DFT results

HSE06 run on a Ge dangling bond (backed by two Ge and one O) with added SH near the interface of HfO2 on Ge(001), 0.3 Å into the Ge from interface 2, the lower (001) face of Ge against HfO2 (remark: one site in one model; the passivant also bonds to other atoms) finished: net spin moment (charge state +2) = 0.00 μB
r2SCAN run on amorphous In-Ga oxide (In:Ga = 1:1), O atom (bonded to 3 In and 1 Ga; 3.10 Å from the defect) at an O vacancy with one H 3.0 Å away (charge +1; as H on metal; the missing O was bonded to 2 In and 2 Ga; the metals nearest to the vacant site are In at 2.2 Å, Ga at 2.4 Å, Ga at 2.4 Å, In at 2.8 Å and Ga at 3.4 Å) (remark: such values missed their lab check; a learned potential made the glass) finished: quadrupole coupling C_Q of ¹⁷O = -2.93 MHz, field-gradient asymmetry η = 0.77
DD-PBE0 on HSE06 geometries run on α-Al2O3, (Ga(Al) + C(O)) complex, charge +1, spin 1/2, about C1 symmetry, nucleus: O with 4 Al at 1.83 to 1.99 Å, 2.74 Å from the atom with the most spin (remark: this charge is never the stable one) finished: isotropic ¹⁷O hyperfine coupling a = -9.56 MHz, axial ¹⁷O hyperfine coupling b (A∥ = a + 2b) = -3.82 MHz, quadrupole coupling eQVzz/h of ¹⁷O = 2.52 MHz, net spin on the atom (in its Voronoi cell) = 0.022 electrons
rev-vdW-DF2 run on amorphous SiO2 slab bearing 4.1 OH per square nanometer of surface, band of the O-H stretch of hydrogen-bonded OH bonded to Si (one mode per cell) at the reacting site after the step O-H* + O-Si(nPr)Cl2* → (O)2Si(nPr)Cl* + HCl (earlier: Si(nPr)Cl3 binds at O-H and loses Cl as HCl), slab model with a cell area of 1.5 nm² (remark: one small patch, and a learned potential made the glass; the product may have lower forms) finished: mean length of the stretching bonds = 0.981 Å
r2SCAN run on hexagonal NV (P-6m2, no. 187), Cr(V) finished: Bader charge of Cr = 1.24 e, magnetic moment of Cr = 0 μB, relaxation volume = -1.4 Å³, shortest Cr-N distance = 2.04 Å, shortest Cr-V distance = 2.63 Å
r²SCAN on HSE06 geometries run on 4H-CSi, Mo(Si), 4H polytype, charge +1, spin 1/2, on the quasi-cubic site of Si, about Cs symmetry, nucleus: C with 3 Si at 1.88 to 1.92 Å and 1 Mo at 1.97 Å, 1.97 Å from the atom with the most spin (remark: in a test radical the isotropic part was over 25% off the all-electron value) finished: isotropic ¹³C hyperfine coupling a = -11.0 MHz, axial ¹³C hyperfine coupling b (A∥ = a + 2b) = 1.34 MHz
HSE06 ΔSCF run on HfO2/SiO2 on s-Si0.75Ge0.25(001) (pseudomorphic to Si), O atom (bonded to 2 Si at 1.61 to 1.64 Å with an angle of 158°; 2.2 Å from the defect's centre; at the Si0.75Ge0.25/SiO2 interface at the channel's lower face) at a Si dangling bond (backed by two Ge and one O) with added S (charge -1; 0.9 Å into the amorphous SiO2 from the Si0.75Ge0.25/SiO2 interface at the channel's lower face) in a stack (remark: atoms' shifts narrowly missed their lab check; one small model of the interface; the alloy is an ordered stand-in) finished: core-level O 1s binding-energy shift (relative to the same atom without the defect) = -0.59 eV
HSE06+D3(BJ) run on S on O's site near the interface of amorphous Al2O3 on monolayer MoS2, 1.0 Å into the amorphous Al2O3 from interface 1, at a site bonded to 3 Al (remark: one site in one model; a metastable level; includes a wider rearrangement of the stack; not converged with the cell's size; this method missed its lab check; includes rebonding) finished: mass-weighted displacement ΔQ between the charge states (+2/+1) = 3.9 amu^½ Å
harmonic transition-state theory on rev-vdW-DF2 run on the reaction MoCp2* → Mo(cyclo[CCHCHCHCH])(Cp)* + H* on Si-terminated tetragonal MoSi2(112) (remark: this method missed its lab check on barriers; an adsorbate's ring lies on the surface, and has nearly left its metal; the barrier may be too low, as DFT didn't follow the whole path) finished: log10 of the backward rate constant in s⁻¹ (300 °C, per site at unit coverages) = -6.2
r²SCAN+rVV10 run on wurtzite GaN with Mg on 8.33% of the cation sites and Zr on 8.33% of the cation sites, (0001) film at 0% biaxial strain, one quasi-random Ga40Mg4Zr4N48 cell, uniform polarization reversal through the layered hexagonal structure finished: mean travel of the anions relative to the cations = 1.236 Å, effective charge of an anion over its travel = -2.99 e
r²SCAN ΔSCF on r²SCAN+rVV10 geometries run on pristine nickel (111) substrate, C atom (in C5MoO5; bonded to O and Mo; one of 2 alike) of reacted Mo(CO)6 (split into C5MoO5 (on Ni) and CO (on Ni)), 1.20 nm⁻² coverage (remark: not checked against measurements; other products may be lower) finished: core-level C 1s binding-energy shift (relative to C bonded to O and Mo in gaseous hexacarbonylmolybdenum, after adding the adsorbate-free surface's work function) = -2.86 eV, initial-state part of the C 1s shift (relative to C bonded to O and Mo in gaseous hexacarbonylmolybdenum, after adding the adsorbate-free surface's work function) = -0.21 eV, final-state (screening) part of the C 1s shift (relative to C bonded to O and Mo in gaseous hexacarbonylmolybdenum, after adding the adsorbate-free surface's work function) = -2.65 eV
r2SCAN run on amorphous Ga-Zn oxide (Ga:Zn = 2:1), Ga atom (bonded to 4 O; 2.02 Å from the defect) at an O vacancy (charge +2; the missing O was bonded to 3 Ga; nearest metals Ga at 2.0 Å, Ga at 2.5 Å, Ga at 3.1 Å, Ga at 3.5 Å and Ga at 3.5 Å) (remark: such values missed their lab check; a learned potential made the glass; the sign means little, as η is near 1) finished: quadrupole coupling C_Q of ⁷¹Ga = -28.5 MHz, field-gradient asymmetry η = 1